| formula | symmetry | case | theory | result |
|---|---|---|---|---|
| InAlGa2Y2N6 | P1, #1 | - | DFT (PBE) | distance from gallium to the furthest atom in its first coordination sphere 2.041 Å |
| GaSc6N7 | Immm, #71 | -1% (001) biaxial strain | DFT (PBEsol) | distance from gallium to the furthest atom in its first coordination sphere 2.211 Å; perpendicular strain ε_⊥ along the (001) normal 0.505 % |
| AlGa3O6 | Cm, #8 | uniaxial [010] strain of +1% | DFT (PBEsol) | distance from gallium to the furthest atom in its first coordination sphere 2.080 Å; average Poisson strain -0.251 % |
| Mg10TlGa | C2 | -4.5% biaxial strain in the (001) plane | DFT (PBE) | distance from gallium to the furthest atom in its first coordination sphere 3.314 Å; perpendicular strain ε_⊥ along the (001) normal 6.420 % |